First-principles data

monoclinic C1 O6 Si2 [C2] was studied in DFT-PBEsol, where its mean atomic volume equals 10 A^3/atom.
Within EAM (force field), cubic Mo2 Ni1 [Fm-3m] is found to have a frequency of the lowest Γ-point optical mode (negative values denote imaginary frequencies) of 191.2 1/cm.
orthorhombic Co1 Ni1 Ru1 Si6 [Imm2] was studied in DFT-PBE, where its lattice parameter a equals 3.812 Å, its b equals 5.595 Å, its lattice parameter c equals 11.58 Å, its density equals 5.205 g/cm³, its ⟨dNN⟩ equals 2.339 Å and its smallest first-neighbour distance of silicon equals 2.320 Å.
Within DFT (LDA), tetragonal ordered Ba0.5Ca0.5SnO3 [P4/mmm] ((001) plane strained biaxially by -1.6%) is found to have an ε⊥ (normal to the (001) plane) of 0.921 %.
rhombohedral Al6 As7 Ga1 [R3m] was studied in PET-MAD-S 1.6 (machine-learned potential), where its enthalpy of formation equals -0.6 eV per atom.
CaAl2Si2-type BaMg2As2 [P-3m1] was studied in DFT-PBE, where its elastic constant C33 equals 87.88 GPa, its elastic constant C44 equals 36.83 GPa, its Poisson's ratio (Voigt–Reuss–Hill average) equals 0.206, its longitudinal sound velocity vl (polycrystalline) equals 4.692 km/s, its transverse acoustic velocity vT in polycrystalline form equals 2.855 km/s and its ΘD (elastic) equals 311.0 K.
Measurements on unstrained Ca1 F2 (Fm-3m) find a density of 3.18 g/cm³ (natural). Within DFT-PBE, cubic Ca1 F2 [Fm-3m] ((001) plane strained biaxially by +0.5%) is found to have a density of 3.070 g/cm³, a ⟨dNN⟩ of 2.394 Å, a smallest first-neighbour distance of calcium of 2.394 Å, a longest Ca–X distance (X = first-shell neighbor) of 2.394 Å and an ε⊥ (normal to the (001) plane) of -0.258 %.
monoclinic Hf2 S6 Ti1 [C2/m] was studied in r2SCAN+D3(BJ), where its smallest first-neighbour distance of hafnium equals 2.508 Å and its longest Hf–X distance (X = first-shell neighbor) equals 2.545 Å.
Within MACE-MPA-0 (machine-learned potential), Sr2ZrTiO6 [Amm2] is found to have a bulk elastic modulus of 123 GPa.
monoclinic Bi2 Ge2 Se5 [Cm] was studied in DFT-r2SCAN, where its hole effective mass mh* harmonically averaged over directions equals 0.381 m₀.
Within r2SCAN+SOC, a two-dimensional crystal of F4 Ge1 is found to have a calculated lowest direct band-gap energy E_dir of 5.996 eV.
Within DFT-r2SCAN, tetragonal ordered K0.5Na0.5TaO3 [P4/mmm] is found to have a mean atomic volume of 12 A^3/atom.